Within DFT (LDA), a neutral S antisite on the Te site (S<sub>Te</sub>) in a sheet of Ga<sub>2</sub>TeS (32-atom cell) (remark: doubtful) is found to have a valence band maximum below the vacuum level of 5.78 eV.
A neutral Rh-site vacancy (V<sub>Rh</sub>) in cubic Ir<sub>7</sub>Rh (Fm-3m) (32-atom cell, Rh-rich) was studied in hybrid DFT (HSE06) (remark: doubtful: it includes the strain energy of another functional's geometry), where its formation energy E<sub>f</sub> equals 2.29 eV.
A neutral Ga antisite on the Y site (Ga<sub>Y</sub>) in trigonal Mg<sub>3</sub>Y<sub>3</sub>CuZnGa (P3) (27-atom cell, from the pure elements) was studied in PET-OMat-S (machine-learned potential), where its formation energy E<sub>f</sub> equals 1.21 eV.
A neutral Al antisite on the Ta site (Al<sub>Ta</sub>) (site 2 of 3) in trigonal Zr<sub>3</sub>Ta<sub>3</sub>Al<sub>2</sub>C<sub>4</sub> (P3m1) (36-atom cell, from the pure elements) was studied in PET-OMat-S (machine-learned potential), where its formation energy E<sub>f</sub> equals 1.93 eV.
Within hybrid DFT (HSE06), a neutral Zr-site vacancy (V<sub>Zr</sub>) (site 1 of 2) in tetragonal Zr<sub>6</sub>Pb<sub>2</sub>O (P4/mnc) (36-atom cell, from the pure elements) (remark: doubtful: it includes the strain energy of another functional's geometry) is found to have a formation energy E<sub>f</sub> of 1.55 eV.
Within DFT (r2SCAN), TaTi3V6W2 (R3m) is found to have a density of 9.006 g/cm^3, a mean nearest-neighbour distance of 2.673 Å, an a of 5.071 Å, a cell parameter along the c axis of 24.78 Å, an average distance from Ta to its 16 nearest neighbors of 3.005 Å and an average distance from Ti to its 16 nearest neighbors of 3.004 Å.
Nb2AlC MAX phase (P63/mmc) was studied in rev-vdW-DF2, where its average DOS within approximately ±0.4 eV of the Fermi level equals 0.363 states/eV per atom.
orthorhombic K<sub>2</sub>CuNbSe<sub>4</sub> (0 1 0) (Fddd) (10.0 Å film) was studied in PET-OMAD-S+D3(BJ) (machine-learned potential), where its E<sub>surf</sub> equals 0.49 J/m^2.
Within DFT (r2SCAN), neutral H at an interstitial site (H<sub>i</sub>) in trigonal CsNaPbF<sub>6</sub> (P312) (27-atom cell) is found to have a net spin magnetic moment per cell of 1 Bohr magnetons and a maximum local spin moment of 0.176 Bohr magnetons.
A Fe atom occupying a Co lattice site (Fe<sub>Co</sub>) in tetragonal Co<sub>2</sub>CuSi<sub>2</sub> (P4/mbm) (1 in 12) was studied in HISS, where its average DOS within approximately ±0.4 eV of the Fermi level equals 0.201 states/eV per atom.
Within DFT (PBEsol), monoclinic Pt<sub>3</sub>Si (0 1 0) (C2/m) (7.8 Å film) is found to have an E<sub>surf</sub> of 2.03 J/m^2.
orthorhombic NbNiGe (0 1 0) (Pnma) (7.5 Å film) was studied in SG4, where its average DOS within approximately ±0.2 eV of the Fermi level equals 0.914 states/eV per atom.
Within DFT (PBEsol), rhombohedral IrRhNi<sub>2</sub>Al<sub>4</sub> (R-3m) is found to have an elastic stiffness constant C<sub>33</sub> of 352.1 GPa, an elastic stiffness constant C<sub>44</sub> of 40.07 GPa, a ν<sub>H</sub> of 0.410, a polycrystalline longitudinal elastic wave velocity v<sub>l</sub> of 5.382 km/s, a polycrystalline transverse sound velocity of 2.103 km/s and an elastic Debye temperature θ<sub>D</sub> of 304.6 K.
Within DFT (r2SCAN), orthorhombic TiMoAl<sub>4</sub> (1 1 0) (Imma) (8.2 Å film) is found to have a magnetization M of 0.15 μ_B/atom.
monoclinic CoNiInSb (P2<sub>1</sub>) was studied in r2SCAN-L, where its average DOS within approximately ±0.2 eV of the Fermi level equals 0.591 states/eV per atom.
A two-dimensional structure of monoclinic V<sub>2</sub>Pt<sub>3</sub>Se<sub>5</sub>Te<sub>5</sub> (Cm) (2 layers) was studied in rVV10, where its average DOS within approximately ±0.2 eV of the Fermi level equals 0.413 states/eV per atom, its degree of spin polarisation around E<sub>F</sub> equals 43.06 % and its maximum local spin moment equals 1.102 Bohr magnetons.
Within WC, tetragonal NaBH<sub>4</sub> (1 1 0) (P4<sub>2</sub>/nmc) (9.0 Å film) (remark: doubtful: it includes the strain energy of another functional's geometry) is found to have an E<sub>surf</sub> of 0.11 J/m^2.
Within MS1, B2 UAs (1 1 0) (14.6 Å film) is found to have a work function φ of 3.46 eV.
Within optB88-vdW, a Rh atom occupying a Zr lattice site (Rh<sub>Zr</sub>) in zircon-type ZrSiO<sub>4</sub> (1 in 6) (remark: doubtful: the moment doesn't fit the electron count, so bands are partly filled on this k-mesh) is found to have a net spin magnetic moment per cell of 3.222 Bohr magnetons and a maximum local spin moment of 1.953 Bohr magnetons.
A Bi atom occupying a Pb lattice site (Bi<sub>Pb</sub>) in rhombohedral MgPbF<sub>6</sub> (R-3) (1 in 4) was studied in hybrid DFT (HSE06) (remark: doubtful: it includes the strain energy of another functional's geometry), where its substitutional energy equals -0.04 eV.
Within DD-r2SCANH, monoclinic GeSiN<sub>2</sub>O (Pc) is found to have a calculated largest eigenvalue gap in the neighborhood of the Fermi level of 5.783 eV and a calculated energy gap between occupied and unoccupied states of 5.783 eV.
A neutral K-site vacancy (V<sub>K</sub>) in monoclinic KAlS<sub>2</sub> (C2) (32-atom cell, from the pure elements) was studied in DFT (PBEsol), where its formation energy E<sub>f</sub> equals 3.70 eV.
A neutral vanadium-site vacancy (v<sub>V</sub>) in cubic UV<sub>2</sub> (Fd-3m) (24-atom cell) was studied in TPSS (remark: doubtful: the average over energy may be far from the value at the Fermi level itself, and can even change the other way), where its average DOS within approximately ±0.4 eV of the Fermi level equals 1.841 states/eV per atom.
Within r2SCAN+SOC, orthorhombic CaYCuTe<sub>3</sub> (Cmcm) is found to have a calculated largest eigenvalue gap in the neighborhood of the Fermi level of 0.634 eV and a calculated energy gap between occupied and unoccupied states of 0.634 eV.
Within DFT (PBEsol), trigonal Cs<sub>2</sub>TaBr<sub>6</sub> (0001) (P-3m1) (18.8 Å film) is found to have an average DOS within approximately ±0.2 eV of the Fermi level of 1.043 states/eV per atom.
Within hybrid DFT (HSE06), a (10-11)-oriented film of Ta<sub>6</sub>Mo (about 8 Å thick ({653} on the underlying cubic axes)) is found to have a calculated bandgap of 0.00 eV.
Within PET-OMat-S (machine-learned potential), orthorhombic In<sub>5</sub>Al (Cmmm) (remark: doubtful: it relaxed to a cell whose proportions differ from the given one's by over 8%) is found to have an average volume per atom of 26.2 Å^3/atom.
Within DFT (PBEsol), a neutral S-on-Se antisite in Ba2Cu2SSe2 (C2/m) (28-atom cell, from the pure elements) is found to have a formation energy E<sub>f</sub> of -0.11 eV.
rhombohedral Ti<sub>4</sub>TaRu<sub>3</sub>Cu<sub>2</sub> (11-20) (R3m) (8.7 Å film) was studied in hybrid DFT (HSE06), where its average DOS within approximately ±0.2 eV of the Fermi level equals 0.512 states/eV per atom.
A Hf atom occupying a Ti lattice site (Hf<sub>Ti</sub>) in orthorhombic Zr<sub>2</sub>TiGeO<sub>8</sub> (C222) (1 in 4) was studied in hybrid DFT (HSE06), where its calculated largest eigenvalue gap in the neighborhood of the Fermi level equals 4.558 eV and its calculated energy gap between occupied and unoccupied states equals 4.558 eV.
Mn substituting for W (site 3 of 3) in W7Mo (P-4m2) (3.57% Mn) was studied in DFT (PBEsol), where its a equals 5.017 Å, its cell parameter along the c axis equals 4.997 Å, its ⟨d<sub>NN</sub>⟩ (dopant site, 12-fold coordination) equals 2.764 Å and its volumetric strain based on volume per atom equals -1.077 %.
Within DFT (PBEsol), La2Pt2SiGe3 (Amm2) is found to have a compression modulus of 113 GPa.